We ran revPBE on FeCo2Ni in P-6m2 and found that its DOS near E_F (about ±0.2 eV) is 1.055 states/eV per atom, its Fermi-surface average of v_F is 2.605 10⁵ m/s, its spin polarization near E_F is -61.50 % and its highest spin magnetic moment among all atomic sites is 2.328 μB. When MnRhCd2 in Fm-3m (6 GPa) is calculated with LDA (VWN), the DOS near E_F (about ±0.2 eV) is 0.581 states/eV per atom, the Fermi-surface average of v_F is 4.504 10⁵ m/s, the spin polarization near E_F is -32.28 % and the highest spin magnetic moment among all atomic sites is 3.569 μB. We ran DFT (PBEsol) on HfZrN2 in P-3m1 and found that its DOS near E_F (about ±0.2 eV) is 0.277 states/eV per atom. We ran DFT (PBE) on a two-dimensional (2D) nanosheet of Cu2Sb2Se5 (biaxial strain ε_∥ = -1%) and found that its DOS near E_F (about ±0.2 eV) is 0.613 states/eV per atom, its energy difference ΔE with respect to the unstrained lattice is 1.551 meV/atom and its mean in-plane 2D stress (positive = tensile) is -1.505 N/m.